With rev-vdW-DF2, we obtain for Ge3Cl2Br4 in P-3m1, no. 164 (+1.2% biaxial strain in the (0001) plane) an energy relative to the unstrained cell of 1.048 meV/atom and a mean in-plane stress, positive in tension of 0.549 GPa.
Calculations on Ca8Bi3PO2 in Amm2 with r²SCAN yield a calculated smallest direct gap of 1.601 eV.
Calculations on ZnHgPb2Se4 in Pmmm, no. 47 with vdW-DF2 yield a density of states within about 0.2 eV of the Fermi level of 0.537 states/eV per atom.
Calculations on B2Sc3N4P in I-4m2, no. 119 with GGA-PBEsol yield an energy of formation of -1.01 eV/atom.
With GGA-PBEsol, we obtain for Ni10SeS7 in P1, no. 1 a volume of 13.3 Å³/atom.
Calculations on Nb2WS4Se2 in P3m1, no. 156 with rev-vdW-DF2 yield an energy of formation of -0.99 eV/atom.
With r2SCAN+rVV10, we obtain for ZnGeIn2O5 in P3m1, no. 156 (remark: doubtful) a hole mass (harmonic mean over directions) of 1.644 m_e.
Calculations on α-Zr in P63/mmc with GGA-PBEsol yield a density of states within about 0.2 eV of the Fermi level of 1.113 states/eV per atom and a mean Fermi velocity of 2.871 10⁵ m/s.